First-principles data

Within optB88-vdW, substitutional Ru on the Ta site in trigonal Ta<sub>2</sub>N (P-31m) (sublattice concentration 1/18) is found to have an electronic DOS in a window of about ±0.4 eV centered on the Fermi energy of 0.433 states/eV per atom.
Within HSE06 hybrid DFT, a neutral Sn antisite on the Pt site (11-fold site) in tetragonal SnAlPt<sub>5</sub> (P4/mmm) (supercell of 28 atoms) is found to have an electronic DOS in a window of about ±0.4 eV centered on the Fermi energy of 0.185 states/eV per atom.
Within LDA (VWN), a neutral missing Ti atom in hexagonal Al<sub>3</sub>TiZr<sub>2</sub> (P6<sub>3</sub>/mmc) (supercell of 36 atoms) (remark: doubtful: the average over energy may be far from the value at the Fermi level itself, and can even change the other way) is found to have an electronic DOS in a window of about ±0.4 eV centered on the Fermi energy of 0.899 states/eV per atom.
Within HSE06 hybrid DFT, trigonal Zn<sub>2</sub>PtY<sub>3</sub>(10-10) (P-3m1) (t<sub>film</sub> = 8.5 Å) is found to have a calculated energy gap of 0.00 eV.
Within HSE12, substitutional Ni on the Au site in rhombohedral AuCs<sub>5</sub>As<sub>2</sub> (R-3m) (sublattice concentration 1/4) (remark: doubtful) is found to have a calculated largest eigenvalue gap in the neighborhood of the Fermi level of 1.603 eV and a calculated HOMO-LUMO energy gap ΔE<sub>HL</sub> of 1.603 eV.
rhombohedral Rh<sub>4</sub>TiMg<sub>3</sub> (R-3m) was studied in PET-MAD-S 1.6 (machine-learned potential), where its formation energy equals -0.71 eV per atom.
orthorhombic Co<sub>2</sub>VHfSi<sub>2</sub> (Pmn2<sub>1</sub>) was studied in SevenNet-0 (machine-learned potential), where its V/N equals 13.3 Å³ per atom.
rhombohedral Ga<sub>3</sub>AlCd<sub>4</sub>As<sub>4</sub>S<sub>4</sub> (R3m) was studied in SevenNet-0 (machine-learned potential), where its V/N equals 24.7 Å³ per atom.
Within HSE06 hybrid DFT, substitutional In on the Al site in cubic AlMoV<sub>6</sub> (Pm-3) (sublattice concentration 1/4) is found to have an electronic DOS in a window of about ±0.4 eV centered on the Fermi energy of 0.695 states/eV per atom.
Within HSE06 hybrid DFT, Cl substituting for Se in CdAl2S3Se (P1) (1 in 5) (remark: doubtful: it includes the strain energy of another functional's geometry) is found to have a ΔE<sub>sub</sub> of 1.57 eV.
Substitutional Mo on the Cr site in C11b AlCr<sub>2</sub> (I4/mmm) (dopant: Mo, 5.56%) was studied in HSE06 hybrid DFT, where its electronic DOS in a window of about ±0.4 eV centered on the Fermi energy equals 0.470 states/eV per atom.
Substitutional Sn on the Ta site in trigonal TaSi<sub>2</sub> (P3<sub>2</sub>12) (sublattice concentration 1/9) was studied in optPBE-vdW (remark: doubtful: it includes the strain energy of another functional's geometry), where its ΔE<sub>sub</sub> equals 5.06 eV.
A neutral missing Cr atom in cubic Cr<sub>4</sub>WHf (F-43m) (24-atom simulation cell, with respect to the elemental phases) was studied in DFT-LDA, where its formation energy E<sub>f</sub> equals 2.62 eV.
Within r2SCAN meta-GGA, substitutional P on the As site (site 2 of 2) in triclinic Ga<sub>4</sub>In<sub>4</sub>As<sub>3</sub>Sb<sub>5</sub> (P1) (sublattice concentration 1/6) is found to have a ΔE<sub>sub</sub> of 0.07 eV.
Within r2SCAN+rVV10, tetragonal AlFe<sub>2</sub>Cr (P4/mmm) is found to have an electronic DOS in a window of about ±0.4 eV centered on the Fermi energy of 0.701 states/eV per atom, an electron spin polarization in an energy window around E<sub>F</sub> of 77.81 % and a largest local spin magnetic moment μ<sub>spin</sub> of 1.400 μB.
Within DFT-LDA, substitutional S on the Sb site (site 2 of 3) in monoclinic Al<sub>2</sub>Ga<sub>5</sub>P<sub>4</sub>Sb<sub>3</sub> (Cm) (sublattice concentration 1/9) is found to have a calculated HOMO-LUMO energy gap ΔE<sub>HL</sub> of 0.000 eV.
Within DFT-LDA, substitutional Al on the Sn site (site 3 of 7) in monoclinic Sn<sub>7</sub>Ge<sub>3</sub>Si<sub>4</sub> (Cm) (sublattice concentration 1/21) is found to have an electronic DOS in a window of about ±0.4 eV centered on the Fermi energy of 0.158 states/eV per atom.
Substitutional Mg on the Ti site in C54 TiSi<sub>2</sub> (dopant: Mg, 6.25%) was studied in r2SCAN meta-GGA, where its electronic DOS in a window of about ±0.4 eV centered on the Fermi energy equals 0.330 states/eV per atom.
Cd substituting for Tl in Li3Tl (Fm-3m) (1 in 8) was studied in MS1 (remark: doubtful: it includes the strain energy of another functional's geometry), where its ΔE<sub>sub</sub> equals 0.35 eV.
Within DFT (PBEsol), substitutional Si on the Ga site in monoclinic Ga<sub>2</sub>Cu<sub>7</sub>Ca<sub>3</sub> (C2/m) (sublattice concentration 1/6) is found to have an electronic DOS in a window of about ±0.4 eV centered on the Fermi energy of 0.468 states/eV per atom.
trigonal GaBNP(11-20) (P3m1) (t<sub>film</sub> = 6.4 Å) was studied in MS0, where its CBM depth below vacuum equals 3.62 eV.
monoclinic Ti<sub>2</sub>HfS<sub>6</sub> (C2/m) was studied in HSE06+D3(BJ), where its calculated energy gap equals 0.97 eV.
Within r2SCAN+D4, a neutral missing Br atom in trigonal BiSrCsBr<sub>6</sub> (P312) (27-atom simulation cell, with respect to the elemental phases) is found to have a formation energy E<sub>f</sub> of 2.92 eV.
hexagonal Co(0001) (P6/mmm) (t<sub>film</sub> = 10.4 Å) was studied in DFT (PBEsol), where its electronic DOS in a window of about ±0.2 eV centered on the Fermi energy equals 0.857 states/eV per atom, its electron spin polarization in an energy window around E<sub>F</sub> equals -59.51 % and its largest local spin magnetic moment μ<sub>spin</sub> equals 1.997 μB.